HgCd4S5 (11-26) surface (space group R3m); r2SCAN (remark: perhaps lowered by a distortion); surface energy: 0.57 J/m2